Calculated properties

Hg6Zn3TeS5Se3 in P1, close pair by Stillinger-Weber (force field) => interaction energy of the pair (negative for attraction) -0.080 eV
Hf2Ta5NbC6 in R3m, middle pair by r²SCAN+SOC (remark: doubtful: it includes the strain energy of another functional's geometry) => interaction energy of the pair (negative for attraction) 0.083 eV
GaAl$_{3}$B$_{4}$CN$_{7}$ in P1, widely separated impurity pair by DFT-LDA (remark: doubtful: it includes the strain energy of another functional's geometry) => interaction energy of the pair (negative for attraction) -1.656 eV
Cu$_{4}$Zn$_{2}$Sn$_{2}$SeS$_{7}$ in Cm, middle dopant pair by MS0 (remark: doubtful: it includes the strain energy of another functional's geometry) => interaction energy of the pair (negative for attraction) -0.003 eV
In$_{3}$Ga$_{2}$AlGeSb$_{5}$ in C2, short dopant–dopant distance by SCAN+rVV10 (remark: doubtful: it includes the strain energy of another functional's geometry) => interaction energy of the pair (negative for attraction) 0.085 eV
Sb$_{12}$P$_{2}$Se$_{14}$Te$_{7}$ in P1, middle dopant pair by r²SCAN+D3(BJ) => interaction energy of the pair (negative for attraction) 0.032 eV
TaMo7Ga4C4 in C2/m, close pair by r²SCAN+SOC (remark: doubtful: it includes the strain energy of another functional's geometry) => interaction energy of the pair (negative for attraction) -0.017 eV
Sr$_{4}$Zn$_{3}$SF$_{13}$ in P$\bar{6}$2m, middle dopant pair by r²SCAN+rVV10 (remark: doubtful: the cell's symmetry or starting geometry may have kept it from a lower structure) => interaction energy of the pair (negative for attraction) 0.385 eV